Simulation summary

With GGA-PBEsol, we obtain for SnGeSi3 in C2/m an E_form of 0.07 eV/atom. With HSE, we obtain for tetragonal Ac2BrIO8Y4 in I4/mmm, tetragonal a theoretical direct gap E_g,dir of 3.376 eV. Calculations on orthorhombic Cs2HfLi2S4 in C222, orthorhombic with r²SCAN yield a reciprocal of the direction-averaged inverse hole effective mass of 1.379 mₑ. With GGA-PBEsol, we obtain for rhombohedral PrRbSe2 in R-3m, rhombohedral (+0.8% biaxial strain in the (10-10) plane) a magnetization M of 0.50 Bohr magnetons per atom.